TaW2N5 (#29) | DFT (r2SCAN) | calculated density 10.98 g/cc | signed distance to the hull of all other phases (positive above) 47 meV per atom | E_coh per atom 6.71 eV/atom
MgB2C6 (#14) | hybrid DFT (HSE06) | computed Eg^dir 0.95 eV
CuPt2ScO6 (#2) | DFT (r2SCAN) (remark: the magnetic order is undecided) | magnetization M 0.0 Bohr magnetons per atom
Rh2ZrO5 (#2) | DFT (r2SCAN) | computed Eg^dir 1.33 eV
Co2Ni3In (Cm) | DFT (r2SCAN) | calculated density 8.93 g/cc | signed distance to the hull of all other phases (positive above) 41 meV per atom | E_coh per atom 4.35 eV/atom | D(EF) 0.52 per eV per atom
Al2Se3 (#156) | r2SCAN+rVV10 | calculated density 4.21 g/cc | E_coh per atom 4.09 eV/atom [expt.: Al2Se3 (phase not stated): cohesive energy = 3.93 eV per atom (heats of formation); Al2Se3 (α): density = 3.91 g/cm³]
Fr2BiCu3F11 (#6) | r2SCAN+U | compression modulus 38 GPa
BaBiMnFeO5 (P4/nmm) | r2SCAN+U | E_f -2.0 eV/atom